Computed values

r²SCAN+rVV10 gives thortveitite-type In2Ge2O7 (C2/m) a lowest q = 0 optical phonon frequency ν_opt (minus sign if imaginary) of -38.83 cm^-1.

DFT-LDA gives IrWO5 (I4mm) a density of states within about 0.2 eV of the Fermi energy of 0.657 states/eV per atom.